SevenNet-l3i5 (machine-learned potential) run on TiAu2In [P4/mmm] (remark: doubtful: it relaxed to a cell whose proportions differ from the given one's by over 8%; without LO-TO splitting) finished: highest Γ-point phonon frequency = 251 cm^-1
r2SCAN meta-GGA run on nickel silver copper antimonide (Ni3AgCu2Sb2) [R3m, No. 160] finished: enthalpy of formation = 0.11 eV/atom
DFT-LDA run on Bi5SeS4 [Immm, No. 71] (remark: doubtful: it includes the strain energy of another functional's geometry) finished: enthalpy of formation = -0.22 eV/atom
DFT (PBEsol) run on barium zirconium fluoride (BaZrF6) [Fm-3m, No. 225], -0.75% biaxial strain in the (110) plane finished: photon energy at which the absorption coefficient reaches 10 μm⁻¹ = 7.457 eV, optical reflectivity at a wavelength of 589 nm = 3.222 %, refractive index at 589 nm = 1.438, extinction coefficient at 589 nm = 0.000, refractive index at 193 nm = 1.663, extinction coefficient at 193 nm = 0.000
MEAM (force field) run on VPd3 [Pm-3m] finished: min. optical phonon freq. at Γ (imag. as negative) = 143.4 cm^-1
HSE06+BSE run on potassium magnesium bismuth chloride (KMgBiCl6) [P312, No. 149], at 3 GPa finished: binding energy Eb of the lowest-energy direct exciton = 0.960 eV, optical gap (lowest bright exciton) = 4.078 eV, real part of the complex refractive index at 589 nm with excitonic effects = 2.030
DFT (PBEsol) run on Hf-Ag-In compound Hf5AgIn4 [P4/mmm, No. 123] finished: density of states within about 0.2 eV of the Fermi energy = 0.612 states/eV per atom
r2SCAN meta-GGA run on MoWCoNi2Si4 [C2], at 12 GPa finished: density of states within about 0.4 eV of the Fermi energy = 0.429 states/eV per atom
MS0 run on scandium aluminum gallium nitride (Sc2Al2GaN5) [R-3m, No. 166] finished: calculated direct band gap = 2.698 eV
DFT (PBEsol) run on Cd6SSe4Te [P3m1, No. 156] finished: cell volume per atom = 28.7 Å³/atom
r2SCAN meta-GGA run on Nb2CoTa5 [Imm2] finished: density of states within about 0.2 eV of the Fermi energy = 0.927 states/eV per atom
rSCAN run on calcium titanium oxide (Ca2TiO4) [P4_122, No. 91] (remark: doubtful: it includes the strain energy of another functional's geometry) finished: enthalpy of formation = -3.36 eV/atom